Calculated properties

At the HSE06 level, a Zn substitutional paired with a Bi substitutional in c-Si (net spin 1 μB at charge 0 and 0 μB at charge -1) (remark: such barriers missed their lab check, and real ones can be far lower) shows a non-radiative electron-capture barrier by Marcus theory, starting from charge state 0 of 1.30 eV and a hole capture barrier from Marcus theory (initial charge state -1) of 0.08 eV. At the transition-state theory on rev-vdW-DF2//r2SCAN+rVV10 level, RuO4 adsorbed on a full inhibitor layer of 1,3-dimethylimidazol-2-ylidene (bound by IMe + H* → C5H9N2*; 0.7 per nm²) on methylated amorphous SiO2 (a model of SiOCH), with 2.8 Si-CH3 and 1.4 OH per nm² (1.45 nm² cell) (remark: not checked against measurements; one patch of a glass that a learned potential made; the slab may have a lower form; with estimated vibrations) shows a log10 of the rate coefficient for molecular desorption in s⁻¹ at 150 °C of 12.6. At the HSE06 level, the Σ21 (4-21)[11-2] symmetric tilt grain boundary in diamond-cubic C (remark: not checked against measurements) shows a separation work of 6.42 J m⁻². At the r2SCAN + T-matrix and Boltzmann transport level, V_O in GaInZnO₄ (R3m) (ordered model, (1 Ga + 3 Zn)-coordinated O site, charge +2, no free-carrier scattering, 1e20 defects/cm³, averaged over directions) (remark: this method missed its lab check on dopants that give free carriers; the defect's scattering is probably a little low; the real, disordered material conducts heat much less well; a lower structure may have been missed; this charge state may not be the stable one) shows a lattice thermal conductivity κL at 300 K for a boundary mean free path of 20 nm of 4.71 W/m-K, a lattice thermal conductivity κL at 300 K for a boundary mean free path of 100 nm of 7.57 W/m-K and a lattice thermal conductivity κL at 300 K for a boundary mean free path of 1000 nm of 12.4 W/m-K.